LC-ωPBE-D3(BJ)/SMD//B3LYP-D4 run on H₃O⁺-assisted hydrolysis of Si(OH)₃–OSiH₃ (a cluster mimicking SiO₂) at the Si–O bond in water, 2 added explicit waters, c(etchant) = 1 mol/L, along the associative path (remark: this method missed its lab check; probably too high, as the hydronium must stay beside the bond) finished: Gibbs free energy of the reactant complex relative to the separated reactants at 25 °C = 23.9 kJ mol⁻¹, Gibbs energy of activation for TS1 measured from the separated reactants (Si-O formation and H transfer, 25 °C) = 81.8 kJ mol⁻¹, Gibbs free energy of the intermediate (adduct) relative to the separated reactants at 25 °C = 72.6 kJ mol⁻¹, ΔG_TS2 (Si-O breaking + H transfer, T = 25 °C, relative to the free reactants) = 82.0 kJ mol⁻¹, product-complex free energy at 25 °C, referenced to the free reactants = 51.7 kJ mol⁻¹